DFT results

MnCoGe (space group Pnma), (001) surface, 3.5 Å film
functional: r2SCAN
remark: doubtful
surface energy: 1.8 J/m2

RaZnPF (space group #129)
functional: HSE06
lattice constant a: 4.216 Å
lattice constant c: 9.786 Å

La₅Y₃S₈ (lanthanum yttrium sulfide) (space group #166), Ba_La (site 1 of 3), 1 in 10
functional: r2SCAN
substitution energy: 0.7 eV

hafnium diantimonide (HfSb₂) (space group #58)
functional: HSE06
calculated band gap: 0.0 eV

NiVO₄ (nickel vanadium oxide) (space group #12), (001) facet, 18.0 Å film
functional: HSE06
ionization potential: 7.7 eV

aluminum sulfide (Al₂S₃) (space group #12), neutral v_Al (6-fold site), 60-atom cell
functional: HSE06
calculated widest gap near the Fermi level: 1.950 eV
calculated gap between filled and empty levels: 0.000 eV
net spin moment of the cell: 3 μB
largest spin moment on one atom: 0.449 μB
experimental value: undoped Al2S3 (P61): band gap 4.1 eV

(0001) hexagonal LaH₃O₃ surface, 9.5 Å film
functional: BLYP
electron affinity: 1.0 eV

CrFe3Sb4 (space group P-3m1)
functional: HSEsol
magnetic moment: 1.4 μB/atom

Sc₄TiAs₅ (scandium titanium arsenide), (100) thin film, about 8 Å thick ({310} on the underlying cubic axes), with Lu for the outermost Sc
functional: PBEsol+DMFT
largest lasting moment of a d shell in the paramagnet: 0.218 μB
largest instantaneous moment of a d shell: 1.591 μB
mass enhancement of the quasiparticles: 1.113

K₂HfTaO₆ (potassium hafnium tantalum oxide) (space group #225)
functional: TM
density of states within about 0.4 eV of the Fermi level: 0.476 states/eV per atom

(112̄0) Ti₂NAs surface (space group #160), 9.4 Å film
functional: PBEsol
surface energy: 2.1 J/m2

intermetallic Rh₇Co₂ (space group #162), neutral v_Co, 27-atom cell
functional: PBEsol
remark: not the ground state
density of states within about 0.4 eV of the Fermi level: 1.492 states/eV per atom
spin polarisation near the Fermi level: -0.13 %
net spin moment of the cell: 9.955 μB
largest spin moment on one atom: 1.669 μB